Computed values

crystal	system	theory	calculated E_g [eV]	experimental value
cubic barium titanate	under biaxial strain of +2% in the (001) plane, other dimensions fixed	B3LYP	3.18	unstrained BaTiO3 (Pm-3m): band gap = 3.41 eV (thermal gap from high-temperature equilibrium conductivity (above 600 C), conductivity minimum vs PO2)